Task: estimate the DFT (r2SCAN) result for V_Hf–V_Al complex in intermetallic HfAl [Cmcm] (remark: this method missed its lab check on diffusion in compounds; a lower path may exist).
Answer: energy barrier for migration in the a direction, E_m 0.90 eV, total activation enthalpy of diffusion along [100], ΔH_f + ΔH_m, at stoichiometry and 300 °C 5.54 eV, migration energy E_m (∥ b) 2.39 eV, total diffusion barrier along the b axis including defect formation, at stoichiometry and 300 °C 7.03 eV, c-axis migration barrier 1.02 eV and activation energy for diffusion along c (formation + migration), stoichiometric crystal at 300 °C 5.65 eV

Task: estimate the r2SCAN on PBEsol geometries result for a random distribution of S on the C sublattice of tungsten carbide [P-6m2] (concentration 6% on the carbon sublattice, 2.9 per 100 sites overall).
Answer: approximate relative contribution of tungsten to the PDOS at E_F 99 %, approximate relative contribution of carbon to the PDOS at E_F 1 % and approximate relative contribution of sulfur to the PDOS at E_F 0.0 %

Q: What does r2SCAN on r2SCAN+rVV10 geometries give for one H2 molecule in hydrogenated amorphous silicon carbide (SiC:H) with 42% H (modelled as Si40C44H60) (at one cell's lowest site, centred 2.15 Å from the nearest atom of the undisturbed glass, closest contact H to H 2.08 Å) (remark: not checked against measurements; the glass is a bond-switching model)?
A: The E_sol (vs. free gas, < 0 if bound) is 0.08 eV.

Task: estimate the ωB97M-V//r2SCAN+rVV10 result for the reaction O-Hf(NEtMe)3* + H2O + H2O → O-Hf(NEtMe)2(OH)* + HNEtMe + H2O (co-reactant's ligand exchange; following O-H* + Hf(NEtMe)4 → O-Hf(NEtMe)3* + HNEtMe; the grafted Hf is bonded to one O and one OH of the surface) on silanol-terminated SiO2(101) in the α-cristobalite structure, α_OH = 4.9 OH/nm² (single silanols only) (in-plane supercell area 1.63 nm²) (remark: r2SCAN+rVV10 missed its lab check on barriers).
Answer: activation barrier relative to the adsorbed state 0.53 eV, energy of the transition state above the separated reactants -0.68 eV, activation energy of the reverse reaction starting from the adsorbed products 0.80 eV and overall activation energy, largest rise from any state to a later one, with desorption included 1.11 eV

Q: What does rev-vdW-DF2 give for CH3CH(CH3)CH3/Ru(10-11) (remark: this method missed its lab check)?
A: The binding energy to the surface (negative if bound) is -0.56 eV and the E_form using CH4 gas and H2 gas as references is 1.33 eV.

Task: estimate the RPBE//r2SCAN+rVV10 result for the reaction SiH2Cl* → SiH2* + Cl* (decomposition of an adsorbed fragment; the group's Cl moves to a surface Si atom that is three or more bonds from its site, and its Si atom bonds to a surface Si atom that is two bonds from its site) at the two atoms of one dimer (Si-SiH2Cl and Si-Cl) on otherwise clean Si(001)-2×1, strained by −1.5% in its plane (2.29 nm² cell) (remark: not checked against measurements; a state with two lone dangling bonds may have a lower, spin-polarized form).
Answer: reaction energy (negative = exothermic) -0.24 eV

Q: What does optB88-vdW//r2SCAN+rVV10 give for the reaction O-[C3H9Si]* + MoO2Cl2 → O-MoOCl2(O[C3H9Si])* at a full inhibitor layer of (dimethylamino)trimethylsilane (bound by SiMe3(NMe2) + H* → SiC3H9* + C2H7N; 2.7 per nm²), less one molecule per cell, on amorphous MoO3 with an OH density of 4.1 nm⁻², as a model of native Mo oxide (in-plane cell area 1.46 nm²) (remark: not checked against measurements; from a constrained structure, not a true saddle; one patch of a glass that a learned potential made)?
A: The saddle-point energy relative to the isolated reactants is 1.35 eV and the activation energy from the adsorbed state is 2.39 eV.

Task: estimate the DFT (PBEsol) result for W(110) with Bi in a quarter of its top layer (remark: the added element's arrangement is assumed).
Answer: electron work function 4.23 eV

Q: What does r2SCAN+rVV10 give for a 4-atom Ru cluster on TiN(111), with a full layer of O in the places of the next N, and H on one O in three (not reacted with the substrate) (remark: this method missed its lab check; rests on an intact structure that is metastable against reacting with the surface; the flat form may be barely stable, or a saddle; its magnetic state differs between methods; an idealized termination)?
A: The energy of the heaped or upright form less the flat-lying form is -1.50 eV.

Task: estimate the DFT (r2SCAN) result for a nearest-neighbor Sn_Mg–V_Mg pair in rocksalt magnesium oxide (at the lowest point of the migration energy curve) (remark: not checked against measurements).
Answer: defect relaxation volume for q = 0 6.3 Å^3

Task: estimate the DFT (r2SCAN) result for one additional O atom incorporated in an amorphous WSi2 matrix (before zero-point correction, for one supercell, atom in its lowest-energy position 1.70 Å, 1.75 Å and 1.91 Å from three nearby Si atoms) (remark: not checked against measurements; a learned potential made the glass).
Answer: E_sol (most stable site, per atom, vs. triplet O2 gas) -2.99 eV

Q: What does HSE06 on r2SCAN geometries give for a Ga atom (bonded to 4 O; to 5 O without the defect; 2.62 Å from the defect) at interstitial H (charge -1; as a hydroxyl; nearest metals Ga at 2.3 Å, Ga at 2.6 Å, Ga at 2.7 Å, In at 2.8 Å and Ga at 3.1 Å) in amorphous In-Ga mixed oxide with a molar In-to-Ga ratio of 1:2 (remark: such values missed their lab check; a learned potential made the glass; metals trap two of the electrons, and in HSE06 such forms are almost never as stable as charge +1; includes a lasting rearrangement of the glass)?
A: The ⁷¹Ga quadrupole coupling C_Q (eQV_zz/h) is 34.6 MHz.

Task: estimate the DFT (r2SCAN) result for Ti at the Σ9 symmetric tilt GB in fcc Rh with boundary plane (221) and tilt axis [1-10] (1.15 solutes per nm² of boundary) (remark: this method missed its lab check).
Answer: segregation energy at the most stable site, relative to the most stable site in bulk Rh (negative = bound) -0.18 eV

Q: What does r2SCAN+rVV10 give for a free-standing (112) slab of tetragonal (P42/nmc) HfO2 with 8 cation layers (Miller indices refer to a 3.6 × 3.6 × 5.2 Å cell, 1×2 supercell, clean surfaces) (remark: not checked against measurements; it may have no barrier to the lower form; only metastable)?
A: The interlayer spacing between cation layers 1 and 2 (numbered from the surface, averaged over both faces) is 1.574 Å, the interlayer spacing between cation layers 2 and 3 (numbered from the surface, averaged over both faces) is 1.916 Å, the interlayer spacing between cation layers 3 and 4 (numbered from the surface, averaged over both faces) is 1.739 Å and the interlayer spacing between cation layers 4 and 5 (numbered from the surface, averaged over both faces) is 1.889 Å.

Task: estimate the RPBE//rev-vdW-DF2 result for cleavage of hydrogen from surface-bound CH2CNH, with CH2CN and H both staying adsorbed, on NiSi2(111) terminated by silicon.
Answer: E_a from the adsorbed reactant 1.50 eV and apparent activation energy relative to the gas-phase reactant 0.37 eV

Q: What does HSE06 (partly with r2SCAN force constants) + T-matrix and Boltzmann transport give for Mg_In in w-indium nitride (direction-averaged, defect charge -1, carrier-phonon scattering not included) (remark: the same calculation in r2SCAN missed its lab check on dopants that give free carriers; the defect's scattering is probably a little low)?
A: The lattice thermal conductivity κ_L (300 K, 1e17 defects/cm³) is 132 W/(m·K), the phononic thermal conductivity at 300 K with 1 × 10¹⁸ defects per cubic centimeter is 130 W/(m·K), the phonon contribution to the thermal conductivity at 300 K with 1 × 10¹⁹ defects per cm³ is 115 W/(m·K), the k_ph (300 K, defect conc. 1e20 cm⁻³) is 74.0 W/(m·K) and the lattice part of the thermal conductivity at 300 K with 1 × 10²¹ defects per cm³ is 30.4 W/(m·K).

Q: What does harmonic transition-state theory on r2SCAN+rVV10//rev-vdW-DF2 give for the reaction Mo(CO)6* → Mo(CO)5* + CO* on Mo(111) (remark: the same calculation in rev-vdW-DF2 missed its lab check on barriers)?
A: The 200 °C forward rate constant, log10(k/s⁻¹) is 11.8, the 300 °C forward rate constant, log10(k/s⁻¹) is 12.0, the 400 °C forward rate constant, log10(k/s⁻¹) is 12.1, the common logarithm of the rate constant of the back reaction in s⁻¹ per site, at 300 °C and unit coverages is 1.0 and the log10 of the reaction probability per incident gas molecule at 300 °C is 0.0.

Q: What does B2GP-PLYP-D3(BJ)//ωB97X-D3(BJ) give for the ionizing collision of an electron with a free GeF2Cl2 molecule producing GeFCl2 + F⁺ + 2e (remark: not checked against measurements)?
A: The thermodynamic energy threshold E_thr at 0 K is 22.53 eV.

Task: estimate the LAK with a full core hole on r2SCAN geometries result for an O atom (neighbours Ga at 1.84 Å (which has 4 O), Zn at 1.94 Å (4 O), Zn at 2.00 Å (4 O), In at 2.41 Å (5 O)) in a-InGaZnO (In:Ga:Zn = 1:1:4) (defect-free quenched configuration #3, spectral broadening 1 eV, measured ZnO peak used as the energy calibration standard) (remark: such values missed their lab check; a learned potential made the glass).
Answer: X-ray absorption onset E_onset at the O K edge (0.25 Mb criterion) 532.23 eV, intensity-weighted mean energy of the O K-edge absorption (528–548 eV) 538.63 eV, oxygen K-edge absorption peak energy (1st of 2 peaks) 536.6 eV and O K-edge NEXAFS peak energy (2nd peak out of 2) 543.8 eV

Q: What does r2SCAN-D4//ωB97X-D3(BJ) give for the reaction Pt(CO)3(PH3)(g) + e⁻ → Pt(CO)2(PH3)(g) + CO⁺(g) + 2e⁻ (remark: not checked against measurements)?
A: The thermodynamic energy threshold E_thr at 0 K is 14.77 eV.

Task: estimate the DFT (PBEsol) result for the coincidence interface of Mo(001) with TiN(001) (8:9 lattice match, 45° rotation, strains of -0.7% and -0.7% in TiN) (remark: not checked against measurements; an idealized interface; a lower structure may exist).
Answer: cleavage energy within the Mo, with the interfacial Mo layer remaining attached 5.16 J m⁻²

Q: What does r2SCAN+rVV10 give for Sr3Hf2O7 (Ruddlesden-Popper) ((001) film at 0% biaxial strain, space group Cmc21) (remark: not checked against measurements)?
A: The O contribution to the valence band maximum is 0.95, the Hf weight at the conduction band minimum (CBM) is 0.82, the Sr weight at the conduction band minimum (CBM) is 0.13 and the O weight at the conduction band minimum (CBM) is 0.05.

Q: What does r2SCAN on HSE06 geometries give for Ge on Si's site next to a vacancy of N in β-Si3N4 [P63/m] (charge -2, spin 1/2, on the N site with 3 Si at a mean 1.74 Å, about Cs symmetry, nucleus: N with 2 Si at 1.69 to 1.72 Å and 1 Ge at 2.01 Å, 2.01 Å from the atom with the most spin)?
A: The C_Q(¹⁴N) is -2.95 MHz and the spin density integrated over the atom's Voronoi cell is -0.007 electrons.

Q: What does RPBE//rev-vdW-DF2 give for the step in which adsorbed AlI2 and adsorbed CuCl react to give adsorbed AlClI2 and adsorbed Cu on Al-terminated θ-CuAl2(001) (remark: this method puts whole depositions too far uphill; the surface itself rearranges)?
A: The reaction energy at infinite separation of the adsorbed species is 0.02 eV.

Q: What does B2GP-PLYP-D3(BJ)//ωB97X-D3(BJ) give for gaseous Ru(tBu-dad)⁻ (doublet, anion of: (1,4-di-tert-butyl-1,4-diazabutadiene)ruthenium)?
A: The relative electronic energy of the quartet state (doublet = 0) is 0.35 eV.

Q: What does RPBE//rev-vdW-DF2 give for SiI2OC(CH3)(CHC(CH3)(O))* on Si-terminated PtSi(011) (b < a < c setting) (remark: the same calculation in rev-vdW-DF2 missed its lab check)?
A: The formation energy referenced to gas-phase CH4, H2O, SiH4, HI and H2 is 3.41 eV.

Q: What does DFT (r2SCAN) give for a Ga atom (bonded to 4 O; 3.63 Å from the defect) at an O vacancy holding one H (charge -1; as H on metal; the missing O was bonded to 2 In and 2 Zn; nearest metals In at 2.1 Å, Zn at 2.2 Å, Zn at 2.3 Å, In at 2.4 Å and In at 2.8 Å) in amorphous In-Ga-Zn oxide (In:Ga:Zn = 4:2:3) (remark: such values missed their lab check; a learned potential made the glass; it may ionize in a larger cell; metals trap two of the electrons, and in HSE06 such forms are almost never as stable as charge +1)?
A: The ⁷¹Ga quadrupole coupling C_Q (eQV_zz/h) is 14.8 MHz and the η_Q is 0.68.

Task: estimate the LAK on r2SCAN geometries result for an O atom (neighbours Ga at 1.92 Å (which has 3 O), Zn at 2.03 Å (4 O), In at 2.23 Å (5 O), In at 2.33 Å (5 O); 2.68 Å from the defect) at interstitial H (charge -1; as H on metal; nearest metals Ga at 1.6 Å, In at 2.2 Å, Zn at 3.5 Å, Zn at 3.8 Å and In at 4.0 Å) in amorphous InGaZnO4 of low density (4.75 g/cm³) (remark: such values missed their lab check; a learned potential made the glass; usually not the lowest form at this charge).
Answer: ¹⁷O quadrupolar coupling constant C_Q -3.00 MHz and η_Q 0.64

Task: estimate the ωB97M-V/C-PCM//B3LYP-D4 with no outer waters result for the replacement of H2O in [RuF4(H2O)2] by F⁻ to form [RuF5(H2O)]⁻ in aqueous solution (remark: the same calculation in ωB97M-V/SMD missed its lab check).
Answer: log10 of the association constant at 25 °C 18.9

Q: What does optB86b-vdW on r2SCAN geometries give for Ni diffusion by exchange with a vacancy in zirconium nitride [Fm-3m] (on the Zr sublattice, in a pair with one Zr vacancy) (remark: not checked against measurements; activation energies built on it missed their lab check)?
A: The migration energy for three-dimensional diffusion is 2.66 eV and the energy of the highest solute–vacancy exchange transition state above the lowest-energy solute–vacancy pair is 2.66 eV.

Task: estimate the a collision-limit estimate on CCSD(T)//PBE0-D3(BJ) result for the gas-phase reaction AsH2I → AsH2 + I (remark: not checked against measurements).
Answer: log10 k_∞ (s⁻¹), upper bound, 200 °C -5.7, log10 k_∞ (s⁻¹), upper bound, 300 °C -2.0 and log10 k_∞ (s⁻¹), upper bound, 400 °C 0.6

Task: estimate the r2SCAN+rVV10 result for the band of the bend of OH bonded to Ga (6 modes per cell) on GaN(10-10), with one OH on each top Ga and one H on each top N (1.0 nm² cell) (remark: not checked against measurements).
Answer: IR intensity per cell with the field normal to the surface 170 km/mol